{"formula": "CH₃F on O-precovered Ru(0001) (quarter monolayer, hcp hollows, 2×2 periodicity)", "case": "non-dissociative adsorption, θ = 0.99 nm⁻²", "xc": "rev-vdW-DF2", "shortest bond from adsorbate F to surface Ru [Å]": 2.39}